Within hybrid DFT (HSE06), sodium yttrium bromide (Na3YBr6) [P21/c, no. 14] is found to have a calculated minimum vertical gap between the valence and conduction bands of 5.54 eV.

SrCa(O2)2 [C2, no. 5] was studied in DFT (r2SCAN), where its calculated minimum vertical gap between the valence and conduction bands equals 4.02 eV.

Within hybrid DFT (HSE06), Ca2NdRuO6 [Pc] (remark: 4f levels left out) is found to have a calculated minimum vertical gap between the valence and conduction bands of 2.87 eV.

Within hybrid DFT (HSE06), Li3AgF6 [R3, no. 146] is found to have a calculated minimum vertical gap between the valence and conduction bands of 3.70 eV.

CuCdGaS3 [Cm, no. 8] was studied in hybrid DFT (HSE06), where its calculated minimum vertical gap between the valence and conduction bands equals 1.46 eV.

LiCuS2 [Cccm, no. 66] was studied in DFT (r2SCAN), where its calculated minimum vertical gap between the valence and conduction bands equals 0.27 eV.

Hg2BeTe3 [Cmc21, no. 36] was studied in hybrid DFT (HSE06), where its calculated minimum vertical gap between the valence and conduction bands equals 1.22 eV.

Within hybrid DFT (HSE06), perovskite KZnF3 [Pm-3m] is found to have a calculated minimum vertical gap between the valence and conduction bands of 8.07 eV.

Within hybrid DFT (HSE06), LaAgNb2O7 [I-4m2] is found to have a calculated minimum vertical gap between the valence and conduction bands of 2.63 eV.

double perovskite barium indium niobate was studied in hybrid DFT (HSE06), where its calculated minimum vertical gap between the valence and conduction bands equals 5.21 eV.

Within hybrid DFT (HSE06), Hf2ZrN4 [Pnma, no. 62] is found to have a calculated minimum vertical gap between the valence and conduction bands of 2.01 eV, a crystal density of 9.83 g/cc and a formation energy with respect to competing phases of -5 meV/atom.

Ca2SBr2 [P-3m1] was studied in hybrid DFT (HSE06), where its calculated minimum vertical gap between the valence and conduction bands equals 5.34 eV and its calculated E_g^SOC equals 4.56 eV.

Within hybrid DFT (HSE06), Cs2B12H12 [Fm-3] is found to have a calculated minimum vertical gap between the valence and conduction bands of 6.47 eV.

strontium hexafluorozirconate (SrZrF6) [Cmme, no. 67] was studied in hybrid DFT (HSE06), where its calculated minimum vertical gap between the valence and conduction bands equals 8.72 eV and its calculated E_g^SOC equals 8.72 eV.

Within hybrid DFT (HSE06), Al2SnO5 [Pnnm, no. 58] is found to have a calculated minimum vertical gap between the valence and conduction bands of 4.43 eV, a crystal density of 4.20 g/cc and a formation energy with respect to competing phases of 199 meV/atom.

Nd2Zr3O8Br2 [Pbcn, no. 60] was studied in hybrid DFT (HSE06) (remark: 4f levels left out), where its calculated minimum vertical gap between the valence and conduction bands equals 5.06 eV.

ZnVAs2S6 [C2] was studied in hybrid DFT (HSE06), where its calculated minimum vertical gap between the valence and conduction bands equals 1.98 eV.

Within hybrid DFT (HSE06), Ra4Hf3O10 [I4/mmm, no. 139] is found to have a calculated minimum vertical gap between the valence and conduction bands of 5.25 eV.

Within HSE06+D3, PbZrS3 [Pnma] is found to have a calculated minimum vertical gap between the valence and conduction bands of 1.69 eV, a crystal density of 5.83 g/cc and a formation energy with respect to competing phases of -24 meV/atom.

Ca3SbP [Pm-3m, no. 221] was studied in hybrid DFT (HSE06), where its calculated minimum vertical gap between the valence and conduction bands equals 1.23 eV and its calculated E_g^SOC equals 1.07 eV.

Within hybrid DFT (HSE06), α-hydrogen iodate is found to have a calculated minimum vertical gap between the valence and conduction bands of 4.53 eV.

Ti2Si2O7 [C2/m] was studied in hybrid DFT (HSE06), where its calculated minimum vertical gap between the valence and conduction bands equals 3.22 eV.

Within hybrid DFT (HSE06), SrMg5P4 [P-3m1, no. 164] is found to have a calculated minimum vertical gap between the valence and conduction bands of 2.68 eV and a calculated E_g^SOC of 1.88 eV.

Within hybrid DFT (HSE06), Cr3SeI4Cl3 [P3m1, no. 156] is found to have a calculated minimum vertical gap between the valence and conduction bands of 1.98 eV.